First-principles data

[r2SCAN] AuFeO₂ [R-3m, #166] (remark: without LO-TO splitting): highest zone-center phonon = 625 cm-1
[HSE06] Mg₅Zn₂O₇ [I4/mmm, #139], at 10 gigapascals: calculated band gap = 4.74 eV
[LDA] Ca₃HgZn₂Te₆ [P3m1, #156]: formation energy = -0.76 eV/atom
[r2SCAN+D3(BJ)] Sn₃GeS₂Se₆ [P3m1, #156], uniaxial strain ∥ [1-100]: -2.4%: energy relative to the unstrained cell = 4.983 meV/atom, uniaxial stress, positive in tension = -2.724 GPa
[LDA] 2H delafossite silver aluminate, uniaxial strain ∥ [0001]: +3%: calculated smallest direct gap = 2.165 eV
[WC] indium(I) selenide (In₂Se) [P-3m1, #164], with the lattice vectors of In₂Te: density of states within about 0.2 eV of the Fermi level = 0.238 states/eV per atom, mean Fermi velocity = 5.839 10⁵ m/s
[PET-OMat-S (machine-learned potential)] Fe₆Co₄NiPd [C2/m, #12] (remark: without LO-TO splitting): highest zone-center phonon = 299 cm-1
[Stillinger-Weber (force field)] Cd₄Hg₂STe₅ [P3m1, #156] (remark: without LO-TO splitting): highest zone-center phonon = 309 cm-1
[GW (G0W0 from HSE06)] patronite vanadium tetrasulfide: calculated smallest direct gap = 2.035 eV [measured: band gap 1.0 eV (approximate)]
[PBEsol] NaC2O2 [C2/m]: mean distance from the Na site to its 6 nearest neighbours = 2.447 Å
[HSE06] Ag₂Pd₂Al₃ [Imm2, #44] (remark: doubtful: it relaxed to a cell whose proportions differ from the given one's by over 8%): volume = 15.6 Å³/atom
[r2SCAN] RhPt₂Zn₃ [P4/mmm, #123]: density of states within about 0.2 eV of the Fermi level = 0.211 states/eV per atom, Drude plasma energy (mean over directions) = 5.250 eV, Drude plasma energy (in the basal plane) = 5.420 eV, Drude plasma energy (along c) = 4.894 eV, resistivity times mean free path, ρλ (mean over directions) = 17.00 10⁻¹⁶ Ω m², resistivity times mean free path, ρλ (in the basal plane) = 15.20 10⁻¹⁶ Ω m²
[rVV10] Li₂H₆PtO₆ [P-3, #147]: volume = 7.6 Å³/atom
[PBEsol] InAl₄N₅ [R-3m, #166], at 12 gigapascals: lowest optical phonon at the zone centre (negative if imaginary) = 128.6 cm⁻¹, mean lattice thermal conductivity at 300 K = 28.87 W/(m K), lattice thermal conductivity across the c axis at 300 K = 34.64 W/(m K), lattice thermal conductivity along the c axis at 300 K = 17.34 W/(m K), mean lattice thermal conductivity at 300 K with a single isotope of each element = 28.92 W/(m K)
[HSE06] MgTaCu₂ [P4/mmm, #123]: density of states within about 0.2 eV of the Fermi level = 0.474 states/eV per atom, mean Fermi velocity = 6.964 10⁵ m/s
[optB86b-vdW] I₈BrCl₃ [P1, #1] (remark: doubtful: it includes the strain energy of another functional's geometry): energy of mixing from I2Br and I2Cl in the C2 structure = 0.580 meV/atom